Computed values

Crystal	Case	Functional	Remark	In 3d binding energy minus its mean value in the defect-free film (averaged over 6 In sites) [eV]	Lowest In 3d binding energy shift among 6 In sites with respect to the In average in the defect-free film [eV]	In 3d core-level shift (CLS) from the mean In 3d BE of the defect-free film, maximum across the 6 sites that are In [eV]	Zn 2p binding energy minus its mean value in the defect-free film (averaged over 14 Zn sites) [eV]	Lowest Zn 2p binding energy shift among 14 Zn sites with respect to the Zn average in the defect-free film [eV]	Zn 2p core-level shift (CLS) from the mean Zn 2p BE of the defect-free film, maximum across the 14 sites that are Zn [eV]
amorphous InGaZnO4 of low density (5.24 g/cm³)	metal atom (of those within 4 Å) whose 1s level changes most at interstitial H (charge +1)	LAK ΔSCF on r²SCAN geometries	not checked against measurements; a learned potential made the glass; without the cell's charged background, about 0.2 eV higher per unit of positive charge; some sites include a lasting rearrangement of the glass	0.21	-0.09	0.67	0.38	-0.05	0.96